AuPt2 (C2/m) was studied in HSE12s, where its calculated bandgap equals 0.00 eV.
Within AM05+U, Cu2CdSiS2Te2 (C2) (+2% uniaxial strain along [001], other dimensions held) is found to have a calculated bandgap of 0.82 eV.
Within r2SCAN+D3(BJ), TeS2 (C2) (remark: doubtful: it relaxed to a cell whose proportions differ from the given one's by over 8%) is found to have a calculated bandgap of 1.36 eV.
GdIr2Si2 (I4/mmm) (+2% biaxial strain in the (001) plane, other dimensions held) was studied in DFT-HSE06, where its calculated bandgap equals 0.00 eV.
Co2 Nb1 Pt1 (Fm-3m, no. 225) was studied in LAK, where its calculated bandgap equals 0.00 eV.
Within DFT-PBEsol, Ni1 Zn3 (I4/mmm, no. 139) (fixed NiAu₃ cell) is found to have a calculated bandgap of 0.00 eV.
Al3 In1 P3 Sb1 (Pmm2, no. 25) ((001) in-plane biaxial strain of +3%) was studied in DFT-HSE06, where its calculated bandgap equals 1.60 eV.
Within DFT-HSE06, Ge3 Si6 Sn1 (Imm2, no. 44) is found to have a calculated bandgap of 0.64 eV.
La1 Mg2 O2 Sc3 Zr2 (Fmmm, no. 69) was studied in DFT-PBEsol, where its calculated bandgap equals 0.00 eV.
Within r2SCAN+D3(BJ)-ATM, B1 Ru1 (I4₁md, no. 109) is found to have a calculated bandgap of 0.00 eV.
Cd4 Se1 Te5 Zn2 (P3m1, no. 156) ((0001) in-plane biaxial strain of -3%) was studied in r2SCAN50, where its calculated bandgap equals 3.61 eV.
Within DFT-PBEsol, Pt1 Ru1 W2 (I4/mmm, no. 139) is found to have a calculated bandgap of 0.00 eV.